[SOGGA11] ZrO2 in C2/m: average ε_∞ = 4.005, static refractive index n(0) averaged over directions = 2.001; vs expt.: ZrO2 (phase not stated): refractive index 2.1 (at 633 nm); ZrO2 (tetragonal, P42/nmc): electronic permittivity 4.9 (orientation average)
[PBEsol] YAuZnAl2 in I4mm: B_0 = 100 GPa